r2SCAN predicts that an O atom (bonded to 3 Ga at 1.80 to 1.99 Å) in non-crystalline InGaZnO4 formed by cooling at 270 kelvin per picosecond (undefected host, quenched structure no. 7) (remark: such values missed their lab check; a learned potential made the glass) has a quadrupole coupling C_Q of ¹⁷O of 4.50 MHz and a field-gradient asymmetry η of 0.41.

rev-vdW-DF2//r2SCAN+rVV10 gives the reaction O-H* + Ru(dmpd)2 → O-Ru(dmpd)* + Hdmpd (Ru(dmpd)2 = bis(2,4-dimethylpentadienyl)ruthenium) at a full inhibitor layer of acetic acid (bound by AcOH + OH* → C2H3O2* + H2O; 3.4 per nm²) on a-SiO2 (4.1 OH/nm²) (1.45 nm² surface unit cell) (remark: not checked against measurements; one patch of a glass that a learned potential made; the slab has a lower form) a reaction energy (from the separated reactants to the adsorbed products) of 0.62 eV and a reaction energy (from the separated reactants to the separated products) of 0.67 eV.